Calculated properties

With DFT-r2SCAN, we obtain for cubic NiCu$_{3}$ (110) in Pm-3m (terminated by half a plane of NiCu, with 2 Cu beneath) a surface relaxation Δz of the outer Ni atoms (relative to the slab center, outward positive) of -0.19 angstrom and a surface relaxation Δz of the outer Cu atoms (relative to the slab center, outward positive) of -0.14 angstrom. With DFT-r2SCAN, we obtain for tetragonal CaIr$_{2}$Ge$_{2}$ (101) in I4/mmm (terminated by half a plane of Ca, with Ir beneath) a surface relaxation Δz of the outer Ca atoms (relative to the slab center, outward positive) of -0.22 angstrom. With r2SCAN+rVV10, we obtain for monoclinic Ge$_{5}$Te$_{6}$ (10-1) in C2/m (Ge$_{5}$Te$_{6}$-terminated, with Ge$_{5}$Te$_{6}$ beneath) a surface relaxation Δz of the outer Ge atoms (relative to the slab center, outward positive) of -0.20 angstrom. With DFT-r2SCAN, we obtain for tetragonal TaSiAs (100) in P4/nmm (terminated by half a plane of TaSiAs, with TaSiAs beneath) a surface relaxation Δz of the outer Si atoms (relative to the slab center, outward positive) of -0.04 angstrom, a surface relaxation Δz of the outer Ta atoms (relative to the slab center, outward positive) of -0.27 angstrom and a surface relaxation Δz of the outer As atoms (relative to the slab center, outward positive) of -0.08 angstrom. Calculations on monoclinic C$_{8}$HN$_{4}$O$_{2}$Rb (101) in P2$_{1}$/c (terminated by OH (out of C$_{3}$OH), with CN (out of CN$_{2}$), half a plane of Rb$_{2}$C$_{8}$O$_{2}$N$_{2}$, N (out of CN$_{2}$), 3 C (out of C$_{3}$OH) and N beneath) with r2SCAN+rVV10 yield a surface relaxation Δz of the outer O atoms (relative to the slab center, outward positive) of 0.02 angstrom and a surface relaxation Δz of the outer H atoms (relative to the slab center, outward positive) of -0.07 angstrom. Calculations on the (100) surface of DyCr6Ge6 in Amm2 (ending in half a plane of DyGe2 over 3 Cr) with DFT-r2SCAN yield a surface relaxation Δz of the outer Dy atoms (relative to the slab center, outward positive) of -0.06 angstrom and a surface relaxation Δz of the outer Ge atoms (relative to the slab center, outward positive) of -0.07 angstrom. With r2SCAN+U, we obtain for rhombohedral Sr$_{6}$YFe(BO$_{3}$)$_{6}$ (11-20) in R-3 (SrO-terminated, with Sr beneath) a surface relaxation Δz of the outer Sr atoms (relative to the slab center, outward positive) of -0.20 angstrom and a surface relaxation Δz of the outer O atoms (relative to the slab center, outward positive) of 0.00 angstrom. With DFT-r2SCAN, we obtain for phi-AgIn$_{2}$ (101) (In-terminated, with Ag beneath) a surface relaxation Δz of the outer In atoms (relative to the slab center, outward positive) of 0.08 angstrom.